DFT results

Formula & Symmetry & Case & Method & Remark & Result \\
\hline
tetragonal ZnAl2SiN4 & I-42m & - & r²SCAN & - & lowest optical phonon at the zone centre (negative if imaginary) 219.1 cm⁻¹; mean electronic relative permittivity 4.568; long-wavelength refractive index (mean over directions) 2.137; birefringence (extraordinary less ordinary index) -0.024 \\
monoclinic Mg2CdZnSe4 & Cm & +1.6% (001) biaxial strain, out-of-plane dimension fixed & r²SCAN & - & lowest optical phonon at the zone centre (negative if imaginary) 47.84 cm⁻¹; mean electronic relative permittivity 5.199; long-wavelength refractive index (mean over directions) 2.280 \\
trigonal Sc3Zn2Ga & P-3m1 & +1.6% (0001) biaxial strain, out-of-plane dimension fixed & HSE06 & - & lowest optical phonon at the zone centre (negative if imaginary) 104.5 cm⁻¹ \\
monoclinic indium monoselenide & C2/m & under uniaxial strain of -4.5% in the [001] direction, other dimensions fixed & r2SCAN+D3(BJ) & doubtful: it relaxed to a cell whose proportions differ from the given one's by over 8% & lowest optical phonon at the zone centre (negative if imaginary) 57.60 cm⁻¹ \\
orthorhombic boron nitride & Fmm2 & under an applied pressure of 2 GPa & rev-vdW-DF2 & - & lowest optical phonon at the zone centre (negative if imaginary) 734.6 cm⁻¹ \\
Cu2CdGeSe3Te & Cm & -1% uniaxial strain along [010] & MACE-MPA-0 (machine-learned potential) & - & lowest optical phonon at the zone centre (negative if imaginary) 46.15 cm⁻¹ \\
tetragonal GdFe2Si2 & I4/mmm & - & SevenNet-l3i5 (machine-learned potential) & - & lowest optical phonon at the zone centre (negative if imaginary) 109.8 cm⁻¹ \\
tetragonal BaNi2Ge2O7 & I4/mmm & - & rigid-ion Morse (force field) & not the ground state & lowest optical phonon at the zone centre (negative if imaginary) 133.8 cm⁻¹ \\
Al5NAs4 & Imm2 & on the lattice of Ga5NAs4 & PBEsol & - & lowest optical phonon at the zone centre (negative if imaginary) 74.11 cm⁻¹ \\
MgScCuSn & F-43m & - & HSE06 & - & lowest optical phonon at the zone centre (negative if imaginary) 85.40 cm⁻¹ \\
orthorhombic YMoN3 & Ama2 & - & PBEsol & - & lowest optical phonon at the zone centre (negative if imaginary) 74.50 cm⁻¹ \\
trigonal Sn3S2Se4 & P3m1 & under uniaxial strain of +1% in the [0001] direction, other dimensions fixed & r2SCAN+D3(BJ) & - & lowest optical phonon at the zone centre (negative if imaginary) 18.32 cm⁻¹ \\
Al3As2Sb & I-4m2 & +1.5% biaxial strain in the (110) plane & PBEsol & - & lowest optical phonon at the zone centre (negative if imaginary) 68.35 cm⁻¹; mean lattice thermal conductivity at 300 K 33.76 W/(m K); lattice thermal conductivity across the c axis at 300 K 38.29 W/(m K); mean lattice thermal conductivity at 300 K with a single isotope of each element 34.20 W/(m K) \\
orthorhombic Cu2HgSnS2Se2 & Fmm2 & - & r²SCAN & - & lowest optical phonon at the zone centre (negative if imaginary) 36.50 cm⁻¹; mean lattice thermal conductivity at 300 K 1.768 W/(m K); mean lattice thermal conductivity at 300 K with a single isotope of each element 1.777 W/(m K) \\
tetragonal TiVGe & P4/nmm & - & PBEsol & - & lowest optical phonon at the zone centre (negative if imaginary) 124.8 cm⁻¹ \\
orthorhombic In3AlP2As2 & Amm2 & +0.5% [001] uniaxial strain & HSE06 & - & lowest optical phonon at the zone centre (negative if imaginary) 49.03 cm⁻¹ \\